First-principles data

Crystal, Symmetry, Case, Functional, Remark, Result, experiment
LuPO4, I41/a, "(001) face, 11.0 Å film", HISS, -, calculated smallest direct gap 7.650 eV, bulk LuPO4 (I41/amd): band gap 8.27 eV (approximate value)
ZrCo5, F-43m, "neutral Co vacancy (16-fold site), 24-atom cell, Co-rich", GGA-PBEsol, -, ΔE_f 1.9 eV, -
Cu3AsS4, P-43m, "substitutional Sb impurity at the S site, 1 in 16", r²SCAN, -, density of states within about 0.4 eV of the Fermi energy 0.380 states/eV per atom, -
Zr2Ti3C5, Immm, -, r²SCAN, -, lattice parameter a 3.171 angstrom; lattice parameter b 4.514 angstrom; cell parameter along the c axis 15.87 angstrom, -
Cs2ZnPo2, C2/c, "substitutional Ga impurity at the Zn site, 1 in 6", HSE, -, calculated widest DOS gap near the Fermi level E_F 1.335 eV; calculated HOMO-LUMO gap 0.482 eV; net magnetic moment of the simulation cell (spin only) 1 μ_B; largest on-site spin moment 0.188 μ_B, -
MgHgPb2P4, I-4, -, r²SCAN, -, crystal density 5.925 g/cm3; average nearest-neighbor distance ⟨d_NN⟩ 2.567 angstrom; lattice parameter a 5.988 angstrom; cell parameter along the c axis 11.93 angstrom; average distance from Pb to its 4 nearest neighbors 2.624 angstrom, -
RbMgCrF6, P312, "(11-20) face, 7.8 Å film", r²SCAN, -, CBM depth below vacuum 4.4 eV, -
Ta5Fe, P4/mmm, "(110) face, 9.0 Å film", BEEF-vdW, -, workfunction 4.8 eV, -
Cu4Zn5, I4/mmm, "(110) face, 11.2 Å film", r²SCAN, -, workfunction 4.5 eV, -
Zr2Ta2Rh, I4/mmm, -, GGA-PBEsol, -, mean atomic volume 18 A^3/atom, -
ZnSe, R3m, "(11-20) surface, 4.0 Å film", HSE, -, calculated electronic band gap 3.7 eV, bulk ZnSe (F-43m): band gap 2.6 eV (300 K)
TiTaRuCo5, Pmm2, -, r²SCAN, -, lattice parameter a 3.622 angstrom; lattice parameter b 3.625 angstrom; cell parameter along the c axis 7.247 angstrom, -
Sr3Au4Al2, C2/m, "substitutional Cu impurity at the Au site (3-fold site), 1 in 12", PET-OMat-S (machine-learned potential), -, energy of substitution 1.3 eV, -
Pd3Ni, -, "(0001) film, about 9 Å thick, with Pt for the outermost Pd", LDA, -, net magnetic moment μ 0.5 Bohr magnetons per atom, -
NaBaHgBi, F-43m, -, PET-MAD-S 1.6+D3(BJ) (machine-learned potential), without LO-TO splitting, maximum zone-center phonon frequency (no LO-TO splitting) 121 cm⁻¹, -
CaSiN2, I-42d, "(110) surface, 3.7 Å film", r²SCAN, -, CBM depth below vacuum 1.8 eV, -
LaNb2Al4, I4/mmm, "(100) face, 7.0 Å film", GGA-PBEsol, -, workfunction 4.3 eV, -
Hf2TiSiGe, Pmc21, -, r²SCAN, -, bulk modulus K 150 GPa, -
Y2Ge3N4O3, P-421m, -, HSE, -, E_f -1.4 eV/atom, -
WSb2S, C2/m, "(010) face, 4.8 Å film", r²SCAN, -, CBM depth below vacuum 3.8 eV, -
Zr2NiAsP, P63/mmc, -, r²SCAN+rVV10, -, density of states within about 0.4 eV of the Fermi energy 0.258 states/eV per atom, -
LaPd7, Fm-3m, "neutral interstitial La, 32-atom cell, Pd-rich", r²SCAN+SOC, doubtful: it includes the strain energy of another functional's geometry, ΔE_f 5.5 eV, -
Sc5Ru4In, P4/mmm, "(101) face, 9.4 Å film", r²SCAN+SOC, -, γ_surf 2.1 J m⁻², -
MnFePt2Ni4, Pmm2, "substitutional Pd impurity at the Pt site (next to 4 Mn, 6 Ni and 2 Pt), 1 in 8", GGA-PBEsol, -, density of states within about 0.4 eV of the Fermi energy 0.793 states/eV per atom; spin polarization near E_F -16.25 %; net magnetic moment of the simulation cell (spin only) 38.71 μ_B; largest on-site spin moment 3.482 μ_B, -